{"compound": "Co2NiSi6", "space_group": "I4/mmm", "system": "(100) surface, 3.8 Å film", "method": "PBE", "DOS near EF (about ±0.2 eV) [states/eV per atom]": 0.470}
{"compound": "Na2PdC2", "space_group": "P-3m1", "system": "(11-20) surface, 8.9 Å film", "method": "LDA", "remark": "doubtful: it includes the strain energy of another functional's geometry", "surface energy per unit area [J m-2]": 0.50}